DFT results

| Formula | Space group | System | Theory | Remark | Result |
|---|---|---|---|---|---|
| CaSc2Mg3 | P4/mmm | - | DFT (r2SCAN) | - | Drude plasma energy ħΩ_p 3.31 eV; root mean square (RMS) electron velocity on the Fermi surface 3.92 ×10⁵ m/s; resistivity–mean free path product (ρλ) 18.6 ×10⁻¹⁶ Ω m²; ωp,min 3.12 eV; ωp,max 3.39 eV; ρλ along the most favorable axis 17.6 ×10⁻¹⁶ Ω m² |
| FeTa4Ge | P4/mcc, tetragonal | - | DFT (r2SCAN) | - | mean Bader charge on tantalum atoms 0.64 e; mean Bader charge on iron atoms -1.30 e; mean Bader charge on germanium atoms -1.25 e |
| C6H8N2O2 | P21/c | - | r²SCAN+rVV10 | - | n(N 2p) per atom summed over filled states 2.3; N 2p-band center vs. VBM (occupied states) -7.26 eV |
| Pd3Ca2Li | R-3m, rhombohedral | - | DFT (r2SCAN) | - | absolute value of the nuclear quadrupole coupling constant of calcium 0.459 MHz; max. NQR freq. (Ca) 0.098 MHz; principal component of the electric field gradient at the palladium site 12.0 ×10²¹ V/m²; palladium electric field gradient (EFG) asymmetry parameter 0.98; absolute value of the nuclear quadrupole coupling constant of palladium 192 MHz; max. NQR freq. (Pd) 51.0 MHz |
| AgRb3I2 | I4/mmm, tetragonal | - | r²SCAN+rVV10 | - | mean Bader charge on rubidium atoms 0.80 e; mean Bader charge on silver atoms -0.74 e; mean Bader charge on iodine atoms -0.83 e |
| AlZn2Y3 | P4/mmm, tetragonal | - | DFT (r2SCAN) | - | Drude plasma energy ħΩ_p 3.49 eV; root mean square (RMS) electron velocity on the Fermi surface 3.86 ×10⁵ m/s; resistivity–mean free path product (ρλ) 17.5 ×10⁻¹⁶ Ω m²; ωp,min 3.34 eV; ωp,max 3.57 eV; ρλ along the most favorable axis 16.0 ×10⁻¹⁶ Ω m² |
| TmDy2K3Se6 | C2/m, monoclinic | - | r²SCAN+rVV10 | - | density of states effective mass for electrons 1.4 mₑ; 300 K effective density of conduction-band states NC 3.9e+19 cm^-3; splitting between the lowest and second-lowest conduction bands 0.39 eV; hole mass 0.68 mₑ; density-of-states mass md* for holes 1.3 mₑ; Nv at 300 K 3.9e+19 cm^-3 |
| CuErAs2 | P4/nmm, tetragonal | - | DFT (r2SCAN) | - | formation energy from the elements -0.92 eV per atom |
| GaKSiO4 | P31c, trigonal | - | hybrid DFT (HSE06) | - | theoretical band-gap energy 5.85 eV |
| Zn6Ti | R-3m, rhombohedral | - | DFT (r2SCAN) | metallic, and in good metals electrons carry most of the heat | bulk-to-shear modulus ratio 2.13; speed of sound (longitudinal) 4.72 km s⁻¹; shear-wave speed cs 2.53 km s⁻¹; mean sound velocity vm 2.83 km s⁻¹; Debye temperature 341 K; minimum lattice thermal conductivity 0.89 W m⁻¹ K⁻¹ |
| SnMg4Ge | P4/mmm, tetragonal | - | DFT (r2SCAN) | - | splitting of the top two valence bands 0.00 eV |
| Mn2FrP6O18 | C2/m, monoclinic | - | hybrid DFT (HSE06) | - | max abs(m) in Mn atomic spheres 3.85 μB |
| BaAu2Sb2 | P4/nmm | - | r²SCAN+rVV10 | - | density 9.75 g/cc |
| ZrNpS4 | C2/m, monoclinic | neptunium-237 Mössbauer spectra | r²SCAN+rVV10 | - | Np isomer shift relative to NpAl2 -4 mm/s |
| InHg2TlCl4 | P1, triclinic | - | r²SCAN+rVV10 | - | splitting of the top two valence bands 2.15 eV |
| LaHfNbN3 | P21/m | - | DFT (r2SCAN) | - | mean Bader atomic volume of lanthanum 17.7 Å3; mean Bader atomic volume of hafnium 11.6 Å3; mean Bader atomic volume of niobium 13.1 Å3; mean Bader atomic volume of nitrogen 12.4 Å3 |